| compound | space group | case | method | remark | result |
|---|---|---|---|---|---|
| monoclinic ordered Ta₂.₅Nb₂.₅W | C2/m | - | DFT (LDA) | - | density of states within about 0.4 eV of the Fermi energy 1.131 states/eV per atom |
| monoclinic Co₂NiPd₃ | Cm | substitutional zinc on the nickel site, site fraction 1/6 | hybrid DFT (HSE06) | doubtful: the cells may be in different spin or electronic states, so their differences needn't come from the stated change | total magnetic moment per cell 37.45 Bohr magnetons; largest local magnetic moment (spin contribution) 2.485 Bohr magnetons |
| tetragonal La₂Mg₃Sr | P4/mmm | - | DFT (PBEsol) | - | cell volume per atom 31.5 Å³ per atom |
| monoclinic NiS₄Zr₂(010) surface | Cm | d_slab = 7.3 Å | DFT (PBEsol) | - | ionization potential (IP) 4.68 eV |
| monoclinic O₈Pb₂TeU | P2₁/c | neutral missing oxygen atom (site 2 of 4), 24 atoms per supercell | hybrid DFT (HSE06) | - | calculated width of the largest electronic gap close to E_F 2.587 eV; calculated HOMO-LUMO energy gap ΔE_HL 2.587 eV |
| scheelite-type scandium vanadate(001) surface | - | d_slab = 5.3 Å | DFT (LDA) | - | ionization potential (IP) 8.19 eV |
| tetragonal Cu₂HgS₄Sn | I-42m | substitutional lithium on the mercury site, site fraction 1/4 | DFT (PBEsol) | - | substitution energy -1.80 eV |
| orthorhombic SnV₅(100) surface | Cmmm | d_slab = 4.3 Å | r2SCAN+D3(BJ) | - | density of states within about 0.2 eV of the Fermi energy 1.101 states/eV per atom |